Within r²SCAN, fluorine interstitial migration in cubic scandia (path: the lowest for long-range travel, charge -1) (remark: not checked against measurements) is found to have a migration energy barrier of 2.08 eV, a pressure derivative of the migration barrier, dE_m/dP of 1.2 Å3, a strain derivative of the migration barrier for biaxial strain in the (001) plane (tensile positive), minimum over orientations of -67 meV/%, a rate of change of the diffusion barrier with equibiaxial tensile strain in the (001) plane, highest value over orientations of 74 meV/%, a lowest (signed) strain coefficient of the migration energy among orientations, under uniaxial tension along [110] of -25 meV/% and an upper limit over orientations of the slope of hopping barrier versus tensile strain, uniaxial loading along [110] of 31 meV/%.

the gas-phase dissociative ionization e⁻ + WCp2H2 → WCp2H⁺ + H + 2 e⁻ was studied in PBE0-D3(BJ)//ωB97X-D3(BJ) (remark: not checked against measurements), where its 0 K thermochemical limit for the reaction equals 8.91 eV.

Within HSE06 (partly with r²SCAN force constants) + T-matrix and Boltzmann transport, interstitial aluminum in diamond-cubic germanium (space group Fd-3m) (charge +1, no free-carrier scattering) (remark: the same calculation in r2SCAN missed its lab check on dopants that give free carriers; from a small supercell, whose images affect the defect strongly) is found to have a defect concentration for a 10% reduction in lattice thermal conductivity at 300 K of 1.6e+19 cm⁻³ and a defect concentration for a 50% reduction in lattice thermal conductivity at 300 K of 3.4e+20 cm⁻³.

the aqueous cleavage of the Si-N bond of Si(NHSiH3)3-NH2 (a cluster model of silicon nitride) by HO2⁻ (keeping its O-O bond) (3 further explicit waters, etchant at 1 mol/L, associative path) was studied in PBE0-D3(BJ)/SMD//B3LYP-D4 (remark: this method missed its lab check), where its reactant-complex free energy at 25 °C, referenced to the free reactants equals 5.5 kJ mol⁻¹, its Gibbs free energy of the first transition state (Si-O bond formation) relative to the separated reactants at 25 °C equals 50.7 kJ mol⁻¹, its G(first intermediate, adduct) − G(separated reactants) at 25 °C equals 32.0 kJ mol⁻¹, its Gibbs free energy of the second transition state (H transfer) relative to the separated reactants at 25 °C equals 44.3 kJ mol⁻¹, its ΔG of the second intermediate vs. separated reactants (adduct, 25 °C) equals 13.3 kJ mol⁻¹ and its ΔG(isolated reactants → TS3) at 25 °C with the Si-O bond forming in TS3 equals 55.8 kJ mol⁻¹.

the reaction CH3N(CH3)CCH2* → CH3N(CH3)CCH* + H* on Al/Ni-terminated NiAl(110) was studied in RPBE//rev-vdW-DF2 (remark: not checked against measurements), where its reaction energy with each species adsorbed separately equals -0.04 eV.

the gas-phase reaction SnMe(NMe2)3 + NH3 → SnMe(NH2)(NMe2)2 + HNMe2 was studied in ωB97M(2)//PBE0-D3(BJ) (remark: not checked against measurements; the barrier from the reactants' complex may be much higher), where its ΔH‡ (298 K), one step, relative to separated reactants equals 48.1 kJ mol⁻¹.

Within ωB97M-V//ωB97X-D3(BJ), the gas-phase dissociative ionization e⁻ + Mn(EtCp) → Mn⁺ + EtCp + 2 e⁻ (remark: not checked against measurements) is found to have a 0 K thermochemical limit for the reaction of 9.65 eV.

The reaction HfCp2Cl2 → Hf(C5H5)2Cl* + Cl* (HfCp2Cl2 = dichlorobis(cyclopentadienyl)hafnium) on clean (110) surface of molybdenum (1.12 nm² cell, gas at 10 Pa) was studied in transition-state theory on optB88-vdW//r²SCAN+rVV10 (remark: r2SCAN+rVV10 missed its lab check on sticking probabilities; an upper limit; no saddle was found; with estimated vibrations), where its log10(r_net / s⁻¹) per site at 150 °C, competing reactions neglected equals 4.1, its log10(r_net / s⁻¹) per site at 250 °C, competing reactions neglected equals 4.1, its log10(r_net / s⁻¹) per site at 350 °C, competing reactions neglected equals 3.3 and its log10(r_net / s⁻¹) per site at 450 °C, competing reactions neglected equals 1.0.

Within HSE06 on r²SCAN geometries, an O atom (bonded to 1 In, 2 Ga and 1 Zn; to 1 In and 2 Ga without the defect; 3.45 Å from the defect) at an O vacancy (charge +2; the missing O was bonded to 2 In and 2 Zn; nearest metals Zn at 2.1 Å, In at 2.3 Å, In at 2.4 Å, Zn at 2.6 Å and Ga at 3.2 Å) in amorphous InGaZnO4 (remark: such values missed their lab check; a learned potential made the glass) is found to have a ¹⁷O C_Q of -3.16 MHz.

the aqueous [ScF5(H2O)]²⁻ ion (octahedral, singlet) was studied in ωB97M-V/SMD//B3LYP-D4 with no outer waters, where its intrinsic atomic orbital partial charge on scandium equals 1.40 e, its average intrinsic atomic orbital (IAO) charge per F ligand equals -0.70 e, its IAO charge on the water ligand equals 0.12 e and its intrinsic atomic orbital (IAO) charge of the most positive hydrogen equals 0.426 e.

Within B3LYP-D4/C-PCM with no outer waters, the aqueous species Ag(C3H4N2)(H2O)2⁺ (T-shaped, singlet, ligand bound by 1 ring N, protonated at ring N; ligand, in any protonation state: imidazole) is found to have a distance from the Ag center to the ligand's coordinated ring nitrogen of 2.122 Å, a shortest silver–water bond length of 2.221 Å and a greatest silver–oxygen bond length to an aqua ligand of 2.661 Å.

an isolated pair of neutral B and I atoms (lowest electronic state found, classical scattering by the repulsive part of the potential, by centre-of-mass energy) was studied in scalar-relativistic Hartree-Fock (remark: not checked against measurements), where its transport cross-section σtr at E = 100 eV equals 3.02 Å², its transport cross-section σtr at E = 300 eV equals 1.61 Å², its transport cross-section σtr at E = 1000 eV equals 0.729 Å² and its transport cross-section σtr at E = 3000 eV equals 0.303 Å².

Within rev-vdW-DF2 on r²SCAN+rVV10 geometries, one H2O molecule in TiO2 (amorphous) (at one cell's lowest site, centred 1.9 Å from the nearest atom of the undisturbed glass, closest contact H to O 1.45 Å) (remark: not checked against measurements; a learned potential made the glass; for the intact gas, which may also react with the glass) is found to have an insertion energy (from the gas phase, negative when bound) of -0.52 eV.

Within HSE06 on r²SCAN+rVV10 geometries, Si in place of Al at the 180° domain wall on (21-30) in wurtzite AlN (an IDB* with a kink every 2½ cells, whose step moves those kinks, at -2% biaxial strain across the polar axis, charge +1, one defect per 81 Å² of wall) (remark: not checked against measurements; uncorrected for its images' field, which can attract the wall) is found to have a defect-to-DW binding energy (positive means attraction) of 0.106 eV and an absolute energy difference between the two domains of 0.000 eV.

the second intermediate in the aqueous cleavage of the Ge-Si bond of GeH(SiH3)F-SiH3 (a cluster model of SiGe) by F⁻ (3 further explicit waters, etchant at 1 mol/L, associative path; at this point: with the bond broken and a new group on the center) was studied in B3LYP-D4/C-PCM, where its Ge–Si distance to the leaving group equals 4.502 Å, its Ge–O distance to the incoming group equals 2.169 Å and its angle subtended at the central atom by the added group and the leaving group equals 43 °.

Within PBEsol, Na2CdSn (space group P6_3/mmc) (r2SCAN structure) (remark: its Fermi surface is small, so slight doping could change this greatly) is found to have a ρ₀λ product along a (constant mean free path approximation) of 113 ×10⁻¹⁶ Ω m², a resistivity–mean free path product for transport along c, constant-λ approximation of 489 ×10⁻¹⁶ Ω m² and a ρλ (constant λ, from direction-averaged σ) of 151 ×10⁻¹⁶ Ω m².